When GdRu3Si2 (space group P6/mmm) is calculated with PBE, the ΔH_f is -0.64 eV per atom.